Hf5NbC6 (C2/m), under biaxial strain of +2% in the (001) plane
functional: RPBE
density of electronic states g(E) within roughly 0.4 eV on either side of the Fermi level: 0.188 states/eV per atom

B2 HgMn
functional: DFT (PBEsol)
density of electronic states g(E) within roughly 0.4 eV on either side of the Fermi level: 0.586 states/eV per atom
largest on-site spin moment: 3.550 μB
experimental value: ordered moment 3.7 μB (powder, for Mn, neutron diffraction)